Simulation summary

## gaseous Ni(dmap)2, name: bis(1-dimethylamino-2-propoxo)nickel
ωB97M-V without VV10//ωB97X-D3(BJ) results
remark: not checked against measurements
isotropic static electronic polarizability: 25.8 Å³

## bixbyite In₂O₃ (Ia3̄), oxygen–oxygen complex (Oᵢ–Oᵢ), in its lowest form at each charge
HSEsol results
remark: not checked against measurements
(0/2−) transition level above the valence band: 2.42 eV
pressure dependence of the (0/-2) level above E_V, d(E_T − E_V)/dP: 4 meV/GPa
rate of change with pressure of E_C − E_T for the (0/-2) level: 30 meV/GPa

## Si in place of one Ir atom 0.6 Å below the Si-terminated IrSi(011) surface, axes b < a < c, Si relaxes off the site
r²SCAN+rVV10 on rescaled rev-vdW-DF2 geometries results
remark: the same calculation in rev-vdW-DF2 missed its lab check on pure metals; metastable, as the impurity lies lower away from the site; reference state: a whole plane shifted sideways, so it may depend on the slab's size
segregation energy ΔE_seg referenced to a like site 3.5 Å beneath the surface (negative values favour this site): -0.61 eV

## beta-Ga₂O₃ (C2/m), iron incorporated on the gallium sublattice (FeGa), octahedral Ga site, charge +2, 3 unpaired electrons
r2SCAN results
d(Fe–O) for the 5th–6th nearest O atoms: 1.96 Å
radial spring constant between iron and the 5th to 6th closest oxygen atoms: 2.7 eV/Å²